{"compound": "hydroxylated m-ZrO2(-111) (4.5 μ-OH per nm²)", "system": "gain peak (mostly the O-H stretch of weakly hydrogen-bonded OH bonded to two Zr) in the infrared difference spectrum (after less before, reacting groups only, field normal to the surface, 20 cm-1 line width) of the step O-H* + MoO2Cl2 → O-MoO2Cl* + HCl, lateral cell size 1.3 nm²", "method": "r2SCAN+rVV10", "remark": "not checked against measurements; the product may have lower forms", "increase in infrared intensity per cell (equivalent single line of the same height) [km/mol]": 18}
{"compound": "α-cristobalite SiO2(101) surface with 4.9 single silanol groups per nm²", "system": "gain peak (mostly the torsion of OH bonded to Si) in the infrared difference spectrum (after less before, reacting groups only, field normal to the surface, 20 cm-1 line width) of the step O-H* + SiMe2(NMe2)2 → O-SiMe2(NMe2)* + HNMe2, lateral cell size 1.6 nm²", "method": "r2SCAN+rVV10", "remark": "not checked against measurements; the product may have lower forms", "increase in infrared intensity per cell (equivalent single line of the same height) [km/mol]": 13}
{"compound": "bare Si(001)-2×1", "system": "gain peak (mostly the Si-H stretch of SiH3 bonded to Si) in the infrared difference spectrum (after less before, reacting groups only, field normal to the surface, 20 cm-1 line width) of the step Si2H6(g) → Si2H5* + H* (at the two atoms of one dimer (bare Si and bare C)), lateral cell size 2.4 nm²", "method": "r2SCAN+rVV10", "remark": "not checked against measurements; this method's intensities are noisy on Si and Ge, and weak ones by twofold or more; the product may have lower forms", "increase in infrared intensity per cell (equivalent single line of the same height) [km/mol]": 18}
{"compound": "β-phase Si3N4 (0001) surface with areal densities of 6.0 NH2/nm² and 6.0 NH/nm²", "system": "gain peak (mostly the bend of NH bonded to two Si) in the infrared difference spectrum (after less before, reacting groups only, field normal to the surface, 20 cm-1 line width) of the step N-H* + MoCl5 → N-MoCl4* + HCl, lateral cell size 1.5 nm²", "method": "r2SCAN+rVV10", "remark": "not checked against measurements; the product may have lower forms", "increase in infrared intensity per cell (equivalent single line of the same height) [km/mol]": 20}
{"compound": "otherwise H-covered Ge(110)", "system": "gain peak (mostly the umbrella of CH3 bonded to Si) in the infrared difference spectrum (after less before, reacting groups only, field normal to the surface, 20 cm-1 line width) of the step SiH3CH3(g) → SiH2CH3* + H* (at two bonded surface atoms (bare Ge and bare Ge)), 1.4 nm² cell", "method": "r2SCAN+rVV10", "remark": "not checked against measurements; this method's intensities are noisy on Si and Ge, and weak ones by twofold or more; the product may have lower forms", "increase in infrared intensity per cell (equivalent single line of the same height) [km/mol]": 4.5}
{"compound": "hydroxylated α-Al2O3(0001), with 15.3 bridging OH per nm²", "system": "gain peak (mostly the antisymmetric C-H stretch of CH3 bonded to O) in the infrared difference spectrum (after less before, reacting groups only, field normal to the surface, 20 cm-1 line width) of the step O-H* + Hf(OMe)4 → O-Hf(OMe)3* + MeOH, 1.4 nm² cell", "method": "r2SCAN+rVV10", "remark": "not checked against measurements; the product may have lower forms", "increase in infrared intensity per cell (equivalent single line of the same height) [km/mol]": 91}